Simulation summary

O vacancy near the interface of SiO2 on the (0001) and (000-1) faces of 4H-SiC, 3.1 Å into the amorphous SiO2 from interface 1, the Si face, (0001), of 4H-SiC against SiO2, total charge 0, reaction: Si-Si + a free H atom → Si• + H-Si, or a bridge of H by HISS + transition-state theory with a kT/h prefactor (remark: one path at one site in one model; not checked against measurements) -> log10 of the ZPE-corrected reverse rate constant in s⁻¹ at 125 °C -16.1, log10 of the ZPE-corrected reverse rate constant in s⁻¹ at 400 °C -4.0